DFT results

Task: estimate the r2SCAN, against HSE06's band edges result for a Na-on-Ca substitution (Na_Ca) in Ca4CdO5 [#87].
Answer: dopant acceptor ionisation energy from the valence-band edge 0.63 eV and trap depth of the deepest defect level, relative to the nearest band edge 0.63 eV

Q: What does r2SCAN, against HSE06's band edges give for a Li-on-Mg substitution (Li_Mg) in KMgP [#129]?
A: The dopant acceptor ionisation energy from the valence-band edge is 0.50 eV and the trap depth of the deepest defect level, relative to the nearest band edge is 0.50 eV.

Q: What does r2SCAN+rVV10, against HSE06's band edges give for a P-on-S substitution (P_S) in LiNdS2 [#166] (remark: 4f levels left out)?
A: The dopant acceptor ionisation energy from the valence-band edge is 1.10 eV and the trap depth of the deepest defect level, relative to the nearest band edge is 1.10 eV.

Task: estimate the r2SCAN+rVV10, against HSE06's band edges result for Li on Mg's site in Mg2Cd2TeS3 [Pmn21].
Answer: dopant acceptor ionisation energy from the valence-band edge 0.96 eV and trap depth of the deepest defect level, relative to the nearest band edge 0.96 eV